First-principles data

Ge on Hf's site near the interface of monoclinic HfO2(001) on amorphous SiO2 (0.5 Å into the monoclinic HfO2 from interface 2, at a site bonded to 7 O) was studied in r²SCAN (remark: one site in one model; a metastable level in HSE06; includes a wider rearrangement of the stack; the same calculation in HSE06 missed its lab check), where its defect level (+1/0) measured from the valence band edge of monoclinic HfO2 equals 0.04 eV.